formula	space group	case	functional	remark	result	measured
(112̄0)-oriented ordered FeSe₀.₅Te₀.₅ surface	P6̄m2, #187	slab thickness = 3.9 Å	GGA-PBEsol	-	workfunction 4.45 eV	-
wolframite-type NbScO₄	P2/c, #13	-	GGA-PBEsol	doubtful: it includes the strain energy of another functional's geometry	enthalpy of formation -3.17 eV/atom	-
SnSi5	Imm2	(010) surface, 5.9 Å film, hydrogen-capped	r2SCAN+rVV10	-	IP 4.47 eV	-
Ag₄SrAsSb	R3m, #160	neutral silver vacancy (V_Ag) (6-fold site), 28 atoms/cell	GGA-PBEsol	-	electronic density of states near the Fermi level (within about 0.4 eV) 0.176 states/eV per atom	-
(001)-oriented VCr₂As₂I₂ surface	C2/m, #12	slab thickness = 12.2 Å	GGA-PBEsol	-	workfunction 4.00 eV	-
β-NaS	-	neutral sodium vacancy (V_Na) (site 2 of 2), S-rich limit, 32-atom supercell	LAK	doubtful: it includes the strain energy of another functional's geometry	defect formation enthalpy ΔHf 0.61 eV	-
RuOsP₄	P2₁/c, #14	-	HSE03	-	calculated band gap 1.21 eV	-
ordered Hf₀.₇₅Zr₀.₂₅N	Pm3̄m, #221	sulfur incorporated on the nitrogen sublattice (S_N) (next to 4 Hf and 2 Zr), 1 in every 16 substituted	SevenNet-0 (machine-learned potential)	-	substitution energy 2.24 eV	-
YSc4AlN6	Pm	-	GGA-PBEsol	-	mean atomic volume 11.3 A^3/atom	-
(100)-oriented ordered In₀.₈Ga₀.₂Te surface	C2/m, #12	slab thickness = 12.4 Å	GGA-PBEsol	-	electronic density of states near the Fermi level (within about 0.2 eV) 0.381 states/eV per atom	-
(112̄0)-oriented ordered Ta₀.₂₅Nb₀.₇₅C surface	R3̄m, #166	slab thickness = 6.3 Å	GGA-PBEsol	-	workfunction 4.13 eV	-
TiZr₂HfSO₇	C2, #5	-	MACE-MPA-0+D3(BJ) (machine-learned potential)	-	mean atomic volume 14.9 A^3/atom	-
MgNi2P	Pnma	(100) surface, 12.8 Å film	GGA-PBE	-	workfunction 3.53 eV	-
ZrSSe	P3m1, #156	sheet, 3L	PBE+D3(BJ)	-	nearest-neighbor distance averaged over all atoms 2.600 Å; vertical height h between the lowest and highest atoms 14.86 Å; average layer spacing d_avg 5.901 Å	-
SnTaSe₄	C2/m, #12	-	PBE+D3(BJ)	-	enthalpy of formation -0.56 eV/atom	-
PbBa₃S₄O₁₂	Pm, #6	-	GGA-PBEsol	-	PbSO₃–BaSO₃ mixing energy (Pnma endmembers as reference) 2.697 meV atom⁻¹	-
PbSnBa₂O₆	-	(100) film, thickness: approx. 9 Å	vdW-DF-C09	-	IP 5.76 eV	-
Ga	Cmce	(100) surface, 9.1 Å film	BLYP	-	workfunction 3.94 eV	Ga (Cmce): work function 4.32 eV (polycrystal, photoelectric effect)
AuAl	P21/m	-	DFT-LDA	-	electronic density of states near the Fermi level (within about 0.4 eV) 0.260 states/eV per atom	-
WC-type NbN	-	sulfur incorporated on the nitrogen sublattice (S_N), 1 in every 18 substituted	MACE-MPA-0 (machine-learned potential)	-	substitution energy 2.43 eV	-
(001)-oriented cubic Na₃SbSe₄ surface	-	slab thickness = 7.4 Å	r2SCAN+D4	-	IP 6.24 eV	-
ZrHf₃CN₃	Pmm2, #25	neutral nitrogen vacancy (V_N) (site 2 of 3), 32-atom supercell, referenced to the pure elements	r²SCAN	doubtful: it includes the strain energy of another functional's geometry	defect formation enthalpy ΔHf 4.03 eV	-
GaAlN2	-	(100) film, about 10 Å thick ({11-20} on the underlying hexagonal axes), with Sb for the outermost Al	HSE06@PBE	-	conduction band minimum below the vacuum level 2.56 eV	-
ordered PbMo₀.₅W₀.₅O₄	I4̄, #82	-	GGA-PBEsol	-	hole effective mass mh* harmonically averaged over directions 1.349 m_e; PbWO₄–PbMoO₄ mixing energy (I41/a endmembers as reference) 0.266 meV atom⁻¹	-
(010)-oriented Ta₃CN₂ surface	Amm2, #38	slab thickness = 9.2 Å	GGA-PBE	-	workfunction 4.46 eV	-
ordered FePS₁.₅Se₁.₅	Cm, #8	-	HSE	-	largest atomic spin magnetic moment 3.551 Bohr magnetons	-
(112̄0)-oriented ordered In₀.₆Al₀.₄P₀.₆As₀.₄ surface	R3m, #160	slab thickness = 8.3 Å	GGA-PBE	-	conduction band minimum below the vacuum level 3.93 eV	-
ordered ZnIn₀.₅Al₁.₅O₄	P1, #1	neutral oxygen vacancy (V_O) (site 8 of 8), 28-atom supercell, referenced to the pure elements	GGA-PBE	-	defect formation enthalpy ΔHf 3.95 eV	-
(110)-oriented zinc-blende HfC surface	F4̄3m, #216	slab thickness = 14.1 Å	HSE06@PBE	-	IP 3.52 eV	-
Cu₄ZnCa	P6̄m2, #187	-	DFT-LDA	doubtful	CaCu₅–CaZn₅ mixing energy (P6/mmm endmembers as reference) -11.50 meV atom⁻¹	-
ilmenite-type MgSnO3	R-3	-	HSE	-	calculated minimum direct band gap 4.361 eV	-
(100)-oriented GaMn₂Si surface	Pmn2₁, #31	slab thickness = 3.8 Å	GGA-PBE	-	net magnetic moment μ 1.36 μB per atom	-